Calculated properties

## tetragonal InAlSi2Te6 (space group I4/mcm, #140)
r2SCAN+rVV10 results
net spin moment: 0.0 Bohr magnetons per atom

## Ge2P2Se6 (space group P21/c)
HSE06+D3 results
computed direct gap Eg^dir: 2.18 eV
computed SOC-corrected band gap: 2.11 eV
density: 4.71 g/cc
energy relative to the most stable decomposition products: 45 meV/atom
lab value: Ge2P2Se6 (amorphous): density 3.9 g/cm³ (glass)

## orthorhombic beryllium gallium aluminum oxide (BeGaAlO4) (space group Imma, #74)
DFT (r2SCAN) results
density: 4.70 g/cc
energy relative to the most stable decomposition products: 89 meV/atom
cohesive energy: 5.78 eV atom⁻¹

## rhombohedral sodium aluminum tin phosphide (NaAlSnP2) (space group R3m, #160)
the RPA on parting layers (on PBEsol's orbitals, with r2SCAN+rVV10's spacing and relaxation) results
RPA interlayer binding energy: 78.0 meV/Å^2

## orthorhombic Ti-Ta-Ni compound TiTa3Ni2 (space group Fmm2, #42)
DFT (r2SCAN) results
computed band gap: 0.0 eV

## Mn2CrSbO6 (space group P21/c), (10-2) surface
r2SCAN+U results
surface energy: 1.3 J/m2

## AcRu2Ge2 (space group I4/mmm), (001) surface
DFT (PBEsol) results
surface energy: 1.2 J/m2

## rhombohedral Cd3(BO3)2 (10-14) (space group R-3c, #167)
DFT (r2SCAN) results
surface energy: 0.6 J/m2

## trigonal titanium carbide (Ti2C) (space group P-3m1, #164), compare: mixture
DFT (PBEsol) results
PBEsol band gap: 0.00 eV

## weberite Cd2Sb2O7
r2SCAN+rVV10 results
energy relative to the most stable decomposition products: 12 meV/atom

## tetragonal MoO(PO4) (space group P4/n, #85), (001) surface
DFT (r2SCAN) results
surface energy: 0.2 J/m2

## monoclinic rubidium aluminum oxide (Rb3AlO3) (space group C2/m, #12), substitutional fluorine on the oxygen site (F_{O})
a hydrogen-like model (on r2SCAN's band mass) results
remark: a hydrogen-like estimate
dopant donor level below the CBM (HSE06): 0.07 eV
HSE06 ionization energy of the deepest defect level, measured from the nearer band edge: 0.07 eV

## rhombohedral Cu3Zr8N8S6 (0001) (space group R-3m, #166)
DFT (r2SCAN) results
surface energy: 0.4 J/m2

## Fe4BeAs2 (space group I4/mcm)
DFT (r2SCAN) results
V/N: 13 Å3/atom

## triclinic barium iridium oxide (Ba4IrO7) (space group P-1, #2)
hybrid DFT (HSE06) results
computed direct gap Eg^dir: 2.21 eV

## rhombohedral SrPbYTaO6 (space group R3, #146)
DFT (r2SCAN) results
modulus of rigidity: 58 GPa
elastic modulus: 150 GPa